hexagonal Y3NiIr2In3 (No. 189)
functional: r2SCAN
mean Bader charge (Y): 1.68 e
mean Bader charge (Ni): -0.92 e
mean Bader charge (Ir): -1.92 e
mean Bader charge (In): -0.09 e

YZrCu3 (Cmcm)
functional: r2SCAN
mean Bader charge (Y): 1.67 e
mean Bader charge (Zr): 1.30 e
mean Bader charge (Cu): -0.99 e

Fr2(O2)F6 (P1)
functional: r2SCAN
mean Bader charge (Fr): 0.96 e
mean Bader charge (O): 0.27 e
mean Bader charge (F): -0.41 e

monoclinic C28H20CoN8O12 (No. 5)
functional: r2SCAN+rVV10
mean Bader charge (Co): 1.36 e
mean Bader charge (C): 0.32 e
mean Bader charge (O): -0.73 e
mean Bader charge (N): -0.48 e
mean Bader charge (H): 0.11 e

tetragonal CrTiV2O10 (No. 115)
functional: r2SCAN+rVV10
mean Bader charge (Cr): 2.23 e
mean Bader charge (Ti): 2.29 e
mean Bader charge (V): 2.33 e
mean Bader charge (O): -0.92 e

tetragonal HfTiPd4Zn2 (No. 123)
functional: r2SCAN
mean Bader charge (Hf): 1.81 e
mean Bader charge (Ti): 1.54 e
mean Bader charge (Pd): -0.95 e
mean Bader charge (Zn): 0.23 e

monoclinic HgAu2Cl8 (No. 15)
functional: r2SCAN+rVV10
mean Bader charge (Hg): 0.95 e
mean Bader charge (Au): 0.86 e
mean Bader charge (Cl): -0.33 e

La2NiAg (P4/mmm)
functional: r2SCAN
mean Bader charge (La): 1.21 e
mean Bader charge (Ni): -1.34 e
mean Bader charge (Ag): -1.09 e

tetragonal BaSrSi (No. 129)
functional: r2SCAN
mean Bader charge (Ba): 1.15 e
mean Bader charge (Sr): 1.22 e
mean Bader charge (Si): -2.37 e

NbTe4 (P4/mcc)
functional: r2SCAN+rVV10
mean Bader charge (Nb): 1.24 e
mean Bader charge (Te): -0.31 e

C12H8CuMo3N4O11 (P-1)
functional: r2SCAN+rVV10
mean Bader charge (Cu): 1.27 e
mean Bader charge (Mo): 2.74 e
mean Bader charge (C): 0.39 e
mean Bader charge (O): -1.00 e
mean Bader charge (N): -1.05 e
mean Bader charge (H): 0.12 e

rhombohedral Rb3NaNp3S8 (No. 166)
functional: r2SCAN+rVV10
mean Bader charge (Rb): 0.82 e
mean Bader charge (Na): 0.86 e
mean Bader charge (Np): 2.04 e
mean Bader charge (S): -1.18 e

orthorhombic Ti12Al3Ge (No. 47)
functional: r2SCAN
mean Bader charge (Ti): 0.53 e
mean Bader charge (Al): -1.51 e
mean Bader charge (Ge): -1.90 e

GdSeI (Pmmn)
functional: r2SCAN+rVV10
mean Bader charge (Gd): 1.87 e
mean Bader charge (Se): -1.24 e
mean Bader charge (I): -0.63 e

tetragonal Ta2Rh2Au (No. 127)
functional: r2SCAN
mean Bader charge (Ta): 1.44 e
mean Bader charge (Rh): -1.11 e
mean Bader charge (Au): -0.66 e

orthorhombic MgPd2Au5 (No. 55)
functional: r2SCAN
mean Bader charge (Mg): 1.65 e
mean Bader charge (Pd): -0.13 e
mean Bader charge (Au): -0.28 e